Simulation summary

Calculations on RbScO$_{2}$ (space group P6$_{3}$/mmc) (-1.5% biaxial strain in the (0001) plane) with GGA-PBE yield a hole effective mass (harmonic mean over directions) of 1.256 m_0, an elastic strain energy of 5.860 meV atom⁻¹ and a mean in-plane stress σ$_{∥}$ (positive = tensile) of -4.039 GPa.
Calculations on ordered Mg$_{0.5}$Cd$_{0.25}$Zn$_{0.25}$O (space group Pm) (+0.8% biaxial strain in the (001) plane) with AM05 yield a hole effective mass (harmonic mean over directions) of 0.834 m_0, an elastic strain energy of 0.709 meV atom⁻¹ and a mean in-plane stress σ$_{∥}$ (positive = tensile) of 1.147 GPa.
Calculations on ordered Sc$_{0.6}$Al$_{0.4}$N (space group R$\bar{3}$m) with GGA-PBEsol yield a hole effective mass (harmonic mean over directions) of 0.442 m_0.
Calculations on wurtz-stannite Li$_{2}$CdSnS$_{4}$ with r²SCAN yield a hole effective mass (harmonic mean over directions) of 0.711 m_0.
With PBE+U+D3(BJ), we obtain for CuBiO$_{2}$ (space group P3m1) a hole effective mass (harmonic mean over directions) of 0.532 m_0.
With LDA, we obtain for NaTlO (space group P63mc) (-0.5% biaxial strain in the (0001) plane) a hole effective mass (harmonic mean over directions) of 1.502 m_0.
Calculations on In3GaSe3S (space group P3m1) with LDA yield a hole effective mass (harmonic mean over directions) of 0.140 m_0.
With GGA-PBEsol, we obtain for an isolated sheet of ordered W$_{0.5}$Mo$_{0.5}$S$_{1.75}$Se$_{0.25}$ (+1% biaxial strain in its plane) a hole effective mass (harmonic mean over directions) of 2.510 m_0.
With GGA-PBE, we obtain for SnGe2O6 (space group C222) (remark: doubtful) a hole effective mass (harmonic mean over directions) of 3.733 m_0.
With GGA-PBEsol, we obtain for tetragonal Sr$_{2}$NiMoO$_{6}$ (+3% uniaxial strain along [100], other dimensions held) (remark: doubtful) a hole effective mass (harmonic mean over directions) of 0.680 m_0.
With PBE+D3(BJ), we obtain for ordered Al$_{0.25}$Ga$_{0.75}$Te$_{0.375}$Se$_{0.375}$S$_{0.25}$ (space group Pm) (at 4.5 GPa) a hole effective mass (harmonic mean over directions) of 0.249 m_0.
Calculations on ordered W$_{0.5}$Mo$_{0.5}$SeTe (space group P$\bar{6}$m2) (+1.5% biaxial strain in the (0001) plane, other dimensions held) with PBE+D3(BJ) (remark: doubtful) yield a hole effective mass (harmonic mean over directions) of 0.583 m_0.
Calculations on ordered ZnS$_{0.2}$Se$_{0.4}$Te$_{0.4}$ (space group Imm2) with r²SCAN yield a hole effective mass (harmonic mean over directions) of 0.277 m_0.
With GGA-PBEsol, we obtain for α-quartz SiO2 (space group P3121) (+2.4% biaxial strain in the (0001) plane) (remark: doubtful) a hole effective mass (harmonic mean over directions) of 3.480 m_0.
Calculations on Na₄SeSO₈ (space group F222) with r2SCAN+D3(BJ) (remark: doubtful) yield a hole effective mass (harmonic mean over directions) of 4.669 m_0.
With r²SCAN, we obtain for Pb$_{2}$BiNbO$_{6}$ (space group Amm2) (remark: doubtful) a hole effective mass (harmonic mean over directions) of 0.853 m_0.